PET-OMat-S (machine-learned potential) gives δ-WN in P-6m2, No. 187 (remark: without LO-TO splitting) a highest zone-center phonon frequency of 388 cm⁻¹.

DFT-PBEsol predicts that TlPbClI2 in P4/mmm, No. 123 (under an applied pressure of 4.5 GPa) has a lattice constant a of 5.911 Å, a lattice constant c of 5.217 Å, a density of 6.385 g/cm³, a mean distance to the nearest neighbour of 3.014 Å, a shortest distance from Pb to its first shell of neighbours of 2.608 Å and a longest distance from Pb to its first shell of neighbours of 2.608 Å.

MACE-MPA-0+D3(BJ) (machine-learned potential) predicts that rhombohedral BaTiO3 in R3m has an energy relative to the Pm-3m structure of -6.86 meV/atom.

DFT (LDA) predicts that 3R-MoSSe in R3m (+2% uniaxial strain along [11-20]) has a calculated smallest direct gap of 1.573 eV.